Simulation summary

| formula | space group | case | functional | E<sub>vac</sub> − E<sub>VBM</sub> [eV] |
|---|---|---|---|---|
| (10-10) TiTl<sub>2</sub>LiCl<sub>6</sub> surface | R-3, #148 | d<sub>slab</sub> = 4.0 Å | r²SCAN+rVV10 | 4.7 |